r²SCAN gives a single cobalt impurity atom in Ta5B6 [No. 65] a Co solution enthalpy of 0.88 eV, an enthalpy of dissolution per Co atom at saturation of 1.14 eV and a ΔV per Co atom of 7.1 Å3.